DFT results

trigonal Co3 Fe1 Ga1 Ge1 Ti2 [P3m1], neutral vacant iron site, Fe-rich; DFT (r2SCAN); formation energy: 0.64 eV